DFT results

mTASK gives a 2D form of ZrSn2S6 (P-31m) (N = 3 layers) an electron affinity of 5.4 eV.

GGA-PBEsol gives the (010) surface of Cs2Al2P2S (C2/m) (7.9 Å film) an electron affinity of 2.3 eV.

HISS gives the neutral V_S defect (site 2 of 2) in a sheet of Pt3TeS4Se (supercell of 36 atoms) (remark: doubtful) an electron affinity of 4.2 eV.

r²SCAN predicts that a (100)-oriented surface of AgInGeO4 (I-4) (slab thickness = 10.8 Å) has an electron affinity of 6.1 eV.